First-principles data

rev-vdW-DF2 gives the (001) surface of Hf2Sn [I4/mmm, no. 139] (4.8 Å slab) (remark: doubtful: it includes the strain energy of another functional's geometry) a surface energy σ of 2.54 J/m^2.
HISS gives a sheet of NbOBr2 [C2] (2 layers) a valence band maximum below the vacuum level of 6.74 eV.
PBEsol gives Pt3Zn2 [R-3m] a formation enthalpy of -0.37 eV/atom.
HISS gives the (100) surface of GaAl4As3Sb2 [I-4m2, no. 119] (6.2 Å slab) a theoretical band-gap energy of 0.76 eV.
vdW-DF3-opt2 predicts that the (100) surface of α-V2O5 (3.5 Å slab) has a valence band maximum below the vacuum level of 7.87 eV.
r²SCAN predicts that Pb2Sn2S2TeSe [C2/m, no. 12] has a cell parameter a of 27.71 Å, a lattice constant b of 4.302 Å, a lattice parameter c of 7.752 Å and a conventional-cell β of 95.51 °.
PET-OMat-S (machine-learned potential) predicts that Nb_Zr in Sc3ZrSn2 [P-4m2, no. 115] (1 of 4 replaced) has a substitution energy E_sub of 0.41 eV.
PBEsol+D3(BJ) predicts that a neutral In vacancy in InAlAsSb [Pmn21] (32-atom cell) (remark: doubtful) has a total magnetic moment per cell of 0.164 Bohr magnetons and a maximum site-projected spin moment of 0.049 Bohr magnetons.